First-principles data

When the ligand transfer F* + CH3COOH → CH3COO* + HF, which hands CH3COO to a top Zn atom (originally bonded to 4 F and 1 O) on F-terminated wurtzite ZnO(10-10) with 11.9 F/nm² (surface unit cell of 1.34 nm²) is calculated with r2SCAN+rVV10 (remark: the surface is metastable, as it has a lower form), the oxygen-zinc distance in the transition-state geometry, for the bond that forms is 2.12 angstrom, the hydrogen-fluorine distance in the transition-state geometry, for the bond that forms is 1.30 angstrom, the r(H-O) at the TS, bond broken is 1.07 angstrom, the r(F-Zn) at the TS, bond broken is 1.98 angstrom and the minimum possible magnitude of the TS imaginary frequency is 99 cm-1.